Computed values

[PET-MAD-S 1.6 (machine-learned potential)] Ba4Pt4Zn3Cd [Imm2, orthorhombic]: incompressibility = 55 GPa
[SevenNet-0+D3(BJ) (machine-learned potential)] As2OSeS [P1, triclinic]: incompressibility = 18 GPa
[PET-OMAD-S (machine-learned potential)] HfWGeSi3 [P4mm, tetragonal]: incompressibility = 164 GPa
[MACE-MPA-0 (machine-learned potential)] In2AlAs2Sb [P3m1, trigonal]: incompressibility = 49 GPa
[DFT (PBEsol)] Ca2La4Sn2ON [I4/mmm, tetragonal]: incompressibility = 71 GPa
[DFT (PBEsol)] Nb2AuC [R-3m]: incompressibility = 211 GPa
[DFT (PBEsol)] Li2ZnSiS4 [Pmn21, orthorhombic]: incompressibility = 47 GPa
[DFT (PBEsol)] Cu3PtCd8 [Pm-3m, cubic]: incompressibility = 77 GPa
[PET-OMAD-S (machine-learned potential)] TiNbMo6 [Amm2, orthorhombic]: incompressibility = 223 GPa
[DFT (PBEsol)] La6Sb2AsTe3 [C2/m, monoclinic]: incompressibility = 63 GPa
[DFT (PBEsol)] MoNiAl [P-6m2, hexagonal]: incompressibility = 196 GPa
[DFT-LDA] antifluorite lithium oxide: incompressibility = 94 GPa; vs experimental value: bulk modulus = 90 GPa (anti-fluorite)